Bi2Se2Te, 2D sheet, two layers, turned 180°, Se over Te | r²SCAN+D3(BJ) | theoretical minimum direct band gap 1.156 eV